Calculated properties

[r2SCAN] Nb3B4 (space group C2/m): a-axis lattice constant = 4.560 Å, b-axis lattice constant = 14.10 Å, cell length c = 3.145 Å
[HSE06] monoclinic lanthanum metaborate (LaB3O6) (space group C2/c), B-site In (In_B) (3-fold site), 1 in 12: a-axis lattice constant = 10.01 Å, b-axis lattice constant = 8.362 Å, cell length c = 6.650 Å, average distance from the impurity site to the 3 nearest atoms = 1.992 Å, per-atom volume change ΔV/V0 = 4.766 %
[r2SCAN] monoclinic GaAl7P7As (space group Cm), Al-site Sn (Sn_Al) (site 1 of 7), 1 in 14: a-axis lattice constant = 25.61 Å, b-axis lattice constant = 3.909 Å, cell length c = 6.765 Å, average distance from the impurity site to the 4 nearest atoms = 2.551 Å, per-atom volume change ΔV/V0 = 1.331 %
[r2SCAN] orthorhombic Ge5Si7 (space group Pmm2), Si-site P (P_Si) (site 3 of 7), 1 in 28: a-axis lattice constant = 3.906 Å, b-axis lattice constant = 3.921 Å, cell length c = 16.51 Å, average distance from the impurity site to the 4 nearest atoms = 2.412 Å, per-atom volume change ΔV/V0 = -0.270 %